compound & space group & case & method & result \\
\hline
Mo3SSe2Te3 & - & sheet & rev-vdW-DF2 & formation enthalpy -0.29 eV atom⁻¹ \\
Gd2RuSn2 & C2/m & - & PBE+U & net magnetic moment μ 2.93 μB per atom \\